Calculated properties

Crystal & Space group & System & Theory & Remark & Result \\
\hline
Sn2NbSe3Te3 & P3m1 & in the Sn2VSe3Te3 lattice & PBE+D3(BJ) & - & average nearest-neighbor distance ⟨d_NN⟩ 2.770 Å; mean Nb-site bond distance (CN = 6) 2.742 Å \\
ScCu2InO4 & P312 & in the ScCu2GaO4 lattice & PBEsol & - & average nearest-neighbor distance ⟨d_NN⟩ 1.853 Å; mean In-site bond distance (CN = 6) 2.112 Å \\
Na2Si2O5 (sodium disilicate) & Ccc2 & +1% (001) biaxial strain, out-of-plane dimension fixed & r2SCAN & - & average nearest-neighbor distance ⟨d_NN⟩ 1.770 Å; minimum first-shell distance around O 1.591 Å; maximum first-shell bond length around oxygen 1.649 Å \\
NbWS4 & Cm & [001]–[010] shear strain: +5.4% & PBE+D3(BJ) & - & average nearest-neighbor distance ⟨d_NN⟩ 2.407 Å; minimum first-shell distance around S 2.400 Å; maximum first-shell bond length around sulfur 2.465 Å \\
La4Y2O9 & R3 & +1% (0001) biaxial strain, out-of-plane dimension fixed & PBEsol & - & average nearest-neighbor distance ⟨d_NN⟩ 2.336 Å; minimum first-shell distance around Y 2.219 Å; maximum first-shell bond length around yttrium 2.240 Å \\
VMo2CrN4 & P-6m2 & in the TaMo2CrN4 lattice & PBEsol & doubtful & average nearest-neighbor distance ⟨d_NN⟩ 2.108 Å; mean V-site bond distance (CN = 6) 2.090 Å \\
FePdPt2 & Pmmm & [010]–[100] shear strain: +1.5% & PBEsol & - & average nearest-neighbor distance ⟨d_NN⟩ 2.688 Å; minimum first-shell distance around Pt 2.688 Å; maximum first-shell bond length around platinum 2.728 Å \\
PtNiCu2Al4 & Pmm2 & [001]–[010] shear strain: +6.75% & PBE & - & average nearest-neighbor distance ⟨d_NN⟩ 2.549 Å; minimum first-shell distance around Pt 2.588 Å; maximum first-shell bond length around platinum 3.151 Å \\
MnFe2NiB2 & Fmm2 & [100]–[010] shear strain: +5.4% & PBEsol & - & average nearest-neighbor distance ⟨d_NN⟩ 2.102 Å; minimum first-shell distance around Ni 2.090 Å; maximum first-shell bond length around nickel 2.725 Å \\
TaMo3N4 & P2/m & +2.25% uniaxial strain along [001], other dimensions held & r2SCAN & - & average nearest-neighbor distance ⟨d_NN⟩ 2.205 Å; minimum first-shell distance around Ta 2.207 Å; maximum first-shell bond length around tantalum 2.216 Å \\
SiTe2 (silicon ditelluride) & - & 2D form & LDA & - & average nearest-neighbor distance ⟨d_NN⟩ 2.682 Å; distance between the outermost atomic planes 3.217 Å; lattice parameter along the a axis 3.716 Å; mean Si-site bond distance (CN = 6) 2.682 Å \\
Ba3ZrTi2O9 & P-3m1 & [0001]–[1-100] shear strain: +4.5% & PBEsol & - & average nearest-neighbor distance ⟨d_NN⟩ 2.144 Å; minimum first-shell distance around Ba 2.800 Å; maximum first-shell bond length around barium 2.953 Å \\
As4S4TeSe & Imm2 & +3% axial strain along [100] at fixed cross-section & r²SCAN+D3(BJ) & - & average nearest-neighbor distance ⟨d_NN⟩ 2.339 Å; minimum first-shell distance around As 2.265 Å; maximum first-shell bond length around arsenic 2.511 Å \\
CuSn3O4 & P4mm & +3% (001) biaxial strain, out-of-plane dimension fixed & rev-vdW-DF2 & - & average nearest-neighbor distance ⟨d_NN⟩ 2.173 Å; minimum first-shell distance around O 2.001 Å; maximum first-shell bond length around oxygen 2.291 Å \\
In2Ga5AlP8 & P3m1 & +3% uniaxial strain along [1-100], other dimensions held & PBEsol & - & average nearest-neighbor distance ⟨d_NN⟩ 2.401 Å; minimum first-shell distance around P 2.365 Å; maximum first-shell bond length around phosphorus 2.556 Å \\
TlGaSSe & - & 2D form & PBE & - & average nearest-neighbor distance ⟨d_NN⟩ 2.560 Å; distance between the outermost atomic planes 5.101 Å; lattice parameter along the a axis 3.892 Å; mean Tl-site bond distance (CN = 4) 2.678 Å \\
FePtPdNi & Cmmm & +1.5% (001) biaxial strain, out-of-plane dimension fixed & PBE & - & average nearest-neighbor distance ⟨d_NN⟩ 2.626 Å; minimum first-shell distance around Ni 2.580 Å; maximum first-shell bond length around nickel 2.858 Å \\
LaMnZn2 & P4/mmm & -2.25% biaxial strain in the (001) plane, other dimensions held & PBEsol & - & average nearest-neighbor distance ⟨d_NN⟩ 2.719 Å; minimum first-shell distance around Zn 2.580 Å; maximum first-shell bond length around zinc 2.641 Å \\
beta-manganese dioxide & P4_2/mnm & [100]–[001] shear strain: +6.75% & PBEsol & - & average nearest-neighbor distance ⟨d_NN⟩ 1.848 Å; minimum first-shell distance around Mn 1.848 Å; maximum first-shell bond length around manganese 1.888 Å \\
FeRu & Pm-3m & +2% (001) biaxial strain, out-of-plane dimension fixed & PBEsol & - & average nearest-neighbor distance ⟨d_NN⟩ 2.564 Å; minimum first-shell distance around Ru 2.564 Å; maximum first-shell bond length around ruthenium 2.564 Å \\
Cu2SSe & P3m1 & +2% (0001) biaxial strain, out-of-plane dimension fixed & PBEsol & - & average nearest-neighbor distance ⟨d_NN⟩ 2.297 Å; minimum first-shell distance around Se 2.269 Å; maximum first-shell bond length around selenium 2.404 Å \\
anatase (titanium dioxide) & - & +1.6% (100) biaxial strain, out-of-plane dimension fixed & r2SCAN & - & average nearest-neighbor distance ⟨d_NN⟩ 1.953 Å; minimum first-shell distance around O 1.945 Å; maximum first-shell bond length around oxygen 2.021 Å \\
hexagonal boron nitride & - & [1-100]–[11-20] shear strain: +1.8% & rev-vdW-DF2 & - & average nearest-neighbor distance ⟨d_NN⟩ 1.444 Å; minimum first-shell distance around B 1.444 Å; maximum first-shell bond length around boron 1.457 Å \\
SbP (antimony phosphide) & - & 2D form & PBEsol & - & average nearest-neighbor distance ⟨d_NN⟩ 2.407 Å; distance between the outermost atomic planes 2.763 Å; lattice parameter along the a axis 4.412 Å; lattice constant b 11.65 Å; mean Sb-site bond distance (CN = 3) 2.731 Å \\